First-principles data

low-cristobalite SiO2(101) with 4.9 single silanol groups per square nanometre, reaction O-Co(C5H5)* + NH3 → O-Co(NH2)* + CpH (co-reactant's ligand exchange; following O-H* + CoCp2 → O-Co(C5H5)* + CpH; the grafted Co is bonded to one O and one OH of the surface), in-plane supercell area 1.63 nm² by transition-state theory on RPBE//r2SCAN+rVV10 (remark: r2SCAN+rVV10 missed its lab check on barriers; a spin crossing wasn't calculated; the reference surface isn't in its lowest form) => log10 of the rate constant of crossing the barrier in s⁻¹ (from the adsorbed state, 100 °C) -12.0, log10 of the rate constant of crossing the barrier in s⁻¹ (from the adsorbed state, 200 °C) -7.1, log10 of the rate constant of crossing the barrier in s⁻¹ (from the adsorbed state, 300 °C) -3.9, log10 of the rate constant of crossing the barrier in s⁻¹ (from the adsorbed state, 400 °C) -1.6